V_O+F near the interface of the Al-doped HfO₂/SiO₂ stack on Si(001), 0.5 Å into the amorphous SiO2 from interface 2, the first interface of SiO2 with HfO2
functional: HSE06 hybrid DFT
remark: one site in one model; includes a wider rearrangement of the stack; not checked against measurements
E_bind of F (isolated-atom reference, positive = stable against loss of the atom), same charge +1 with and without the atom: 6.91 eV
binding energy Eb with respect to a free F atom (EF at the Si VBM, Eb > 0 if bound): 5.47 eV

O vacancy with extra F near the Si(001)/SiO₂ interface, model 3, a-SiO₂ side of interface 1, d = 0.4 Å
functional: r2SCAN meta-GGA
remark: one site in one model; not checked against measurements
E_bind of F (isolated-atom reference, positive = stable against loss of the atom), same charge +1 with and without the atom: 7.56 eV
binding energy Eb with respect to a free F atom (EF at the Si VBM, Eb > 0 if bound): 4.88 eV